DFT results

When unstrained Si (Fd-3m) is measured, the smallest direct gap is 3.3 eV (298 K).
Q: What does r2SCAN give for hexagonal diamond Si in P63/mmc (-0.5% uniaxial strain along [0001])?
A: The calculated smallest direct gap is 1.331 eV.

Task: estimate the HSE06 result for HfZrGe2O8 in Cm.
Answer: calculated smallest direct gap 5.845 eV

Q: What does PBE0 give for ilmenite-type CaPbO3 in R-3?
A: The calculated smallest direct gap is 3.908 eV, the shear modulus (Hill average) is 50.56 GPa, the Young's modulus (Hill average) is 133.1 GPa, the elastic constant C11 is 218.3 GPa, the elastic constant C12 is 115.6 GPa and the elastic constant C13 is 73.12 GPa.

Q: What does r²SCAN+rVV10 give for InGa6P5As2 in #160 (-2.25% uniaxial strain along [11-20])?
A: The calculated smallest direct gap is 0.719 eV.

Q: What does r²SCANh give for Al3BN2P2 in #115?
A: The calculated smallest direct gap is 1.327 eV.

Task: estimate the TPSSh result for Sn3Pb3S2Se4 in #5 (+1% biaxial strain in the (010) plane, other dimensions held).
Answer: calculated smallest direct gap 0.418 eV

Task: estimate the WC result for SiF4 in I-43m.
Answer: calculated smallest direct gap 8.626 eV

In experiments on La2O3 (C-form, Ia-3), the optical gap is 5.6 eV (film, onset of strong absorption, UV absorption edge).
Task: estimate the HSE06 result for hexagonal lanthanum oxide in #164.
Answer: calculated smallest direct gap 5.363 eV

Task: estimate the HISS result for Mg6SSe2Te3 in #6.
Answer: calculated smallest direct gap 3.205 eV

Q: What does HSE06+D3 give for TeSe2 in R-3m (+0.5% uniaxial strain along [1-100])?
A: The calculated smallest direct gap is 0.614 eV, the energy relative to the unstrained cell is 0.266 meV/atom and the uniaxial stress, positive in tension is 0.374 GPa.

Task: estimate the PBEsol result for BaSWO6 in #143.
Answer: calculated smallest direct gap 3.234 eV

Q: What does evGW0@PBEsol give for HgGaBr4 in #2 (at 6 GPa)?
A: The calculated smallest direct gap is 3.946 eV.

Task: estimate the evGW0@r²SCAN result for potassium fluoroselenite in #11.
Answer: calculated smallest direct gap 7.579 eV

Task: estimate the HSE06 result for CdHfN2 in #156.
Answer: calculated smallest direct gap 2.201 eV and hole mass (harmonic mean over directions) 0.405 m_e

Q: What does DD-PBE0 give for Al5PSb4 in #82 (+1.2% biaxial strain in the (001) plane)?
A: The calculated smallest direct gap is 1.992 eV.

Q: What does HSE06 give for In2Ga2AsP2Sb in #3 (-2% biaxial strain in the (100) plane)?
A: The calculated smallest direct gap is 0.710 eV.